Simulation summary

Task: estimate the rev-vdW-DF2 result for an ordered monolayer of the phosphonic acid C11H26NO3P (R-PO(OH)2 → RPO3H* + ½ H2, R = 11-aminoundecyl) on bare Cu(111) (remark: not checked against measurements; a small difference, which magnifies errors).
Answer: grafting energy per additional molecule between grafting densities of 3.64 and 4.55 nm⁻² (negative = favourable) -2.3 eV and grafting energy per additional molecule between grafting densities of 4.55 and 5.21 nm⁻² (negative = favourable) -2.2 eV